First-principles data

AuHfNTi (No. 63) | rev-vdW-DF2 (remark: doubtful: it includes the strain energy of another functional's geometry) | heat of formation -1.34 eV per atom
BaLaNO (No. 29) | MS1 (remark: doubtful: it includes the strain energy of another functional's geometry) | heat of formation -2.03 eV per atom
CoSe₂ (No. 164) | TM (remark: doubtful: it includes the strain energy of another functional's geometry) | heat of formation -0.34 eV per atom [observed: CoSe2 (phase not stated): formation enthalpy -105.5 kJ/mol (298 K)]
B₄CaSc (No. 191) | PET-OMAD-S (machine-learned potential) | heat of formation -0.53 eV per atom
C₄Si₃W (No. 8) | SG4 (remark: doubtful: it includes the strain energy of another functional's geometry) | heat of formation 0.17 eV per atom
In5Sn6 (C2/m) | LDA (remark: doubtful: it includes the strain energy of another functional's geometry) | heat of formation 0.08 eV per atom
Al₄Co₂NbRu₃ (No. 99) | MACE-MPA-0 (machine-learned potential) | heat of formation -0.56 eV per atom
As₃In₇Sb₄ (No. 160) | r2SCAN | heat of formation -0.28 eV per atom
La₂Pt₃RhSi₄ (No. 115) | r2SCAN | heat of formation -1.19 eV per atom
CdCl₂SSn (No. 63), nanosheet, 1 ML | HSE06 (remark: doubtful: it includes the strain energy of another functional's geometry) | heat of formation -0.91 eV per atom
MoCoNiSi3 (Pm) | WC (remark: doubtful: it includes the strain energy of another functional's geometry) | heat of formation -0.35 eV per atom
CrO₄Sn (No. 119) | BEEF-vdW (remark: doubtful: it includes the strain energy of another functional's geometry) | heat of formation -1.65 eV per atom
W2Mo2NbCrC6 (Cm) | HSE06 | heat of formation -0.04 eV per atom
Al₃Ge₂Hf₃Pt (No. 189) | SG4 (remark: doubtful: it includes the strain energy of another functional's geometry) | heat of formation -0.71 eV per atom
O₆SnV₂ (No. 162) | PBEsol | heat of formation -2.16 eV per atom
LaMgZn (No. 189) | r2SCAN | heat of formation -0.28 eV per atom
Ni3Ag3Au2In16 (I222) | SevenNet-l3i5 (machine-learned potential) | heat of formation -0.10 eV per atom
La₂S₃ (No. 70) | HSE06 | heat of formation -2.34 eV per atom [observed: La2S3 (phase not stated): formation enthalpy -289 kcal/mol (298 K)]
In₃RuY₂ (No. 194) | HSE06 (remark: doubtful: it includes the strain energy of another functional's geometry) | heat of formation -0.52 eV per atom
Ru₃Ti₅ (No. 123) | r2SCAN | heat of formation -0.65 eV per atom
ordered InP₀.₇₅As₀.₂₅ (No. 24) | PBEsol | heat of formation -0.20 eV per atom
As₂Ca₃PS₃Y₃ (No. 8) | r2SCAN | heat of formation -2.08 eV per atom
BaCl₂EuH₂ (No. 74) | HSE06 | heat of formation -1.70 eV per atom
TiSi3C4 (P3m1) | PBEsol | heat of formation -0.20 eV per atom
SrAg4Ge2 (Cmmm) | HSE06 (remark: doubtful: it includes the strain energy of another functional's geometry) | heat of formation -0.21 eV per atom
CsKS (No. 129) | PET-MAD-S 1.6+D3(BJ) (machine-learned potential) | heat of formation -1.35 eV per atom
SmAsTe (Pnma) | PBEsol | heat of formation -1.11 eV per atom
Ag₂AlCuSc₄ (No. 166) | r2SCAN+D3(BJ)-ATM (remark: doubtful: it includes the strain energy of another functional's geometry) | heat of formation -0.33 eV per atom
Cr₂Pd₃Pt₅ (No. 6) | PBEsol (remark: not the ground state) | heat of formation -0.10 eV per atom
As₃Fe₂GeP₅Si₇ (No. 1) | r2SCAN | heat of formation -0.17 eV per atom
Pt4Ni5 (C2/m) | r2SCAN | heat of formation -0.09 eV per atom
Sc5AgSe8 (F-43m) | PET-OMat-S (machine-learned potential) | heat of formation -1.49 eV per atom